Computed values

Formula & Case & Functional & Remark & ε(0/-1) − E_VBM, 4H-SiC [eV] & ε(0/-2) − E_VBM, 4H-SiC [eV] & ε(-1/-2) − E_VBM, 4H-SiC [eV] \\
\hline
C_Si defect near the SiO2/4H-SiC(11-20) interface after nitridation of the SiO2 & 2.3 Å into the 4H-SiC from interface 1 & HISS & one site in one model; one charge is only metastable; the same calculation in HSE06 missed its lab check & 3.80 & 3.83 & 3.86 \\